When AlSb (zincblende, F-43m) is measured, the band gap is 1.6 eV (0 K). According to GW (G₀W₀@LDA), AlSb (P42/mnm) has a calculated band gap of 1.14 eV.
According to DFT-HSE06, BaSr5Se3Te3 (#8) has a calculated band gap of 2.52 eV.
According to MS1, Mg2Sc6N (Fm-3m) has a calculated band gap of 0.00 eV.
According to DFT-PBEsol, Pd3Au3Cu3InSn2 (P-1) has a calculated band gap of 0.00 eV.